First-principles data

Within GGA-PBEsol, the H interstitial complexed with a W monovacancy (H_{i}–V_{W}) in 2H-tungsten diselenide (2H polytype, at the measured lattice, charge -2, Cs but nearly C2v symmetry) is found to have a mean distance from H to 2 W neighbours (for the defect's H) of 1.884 Å.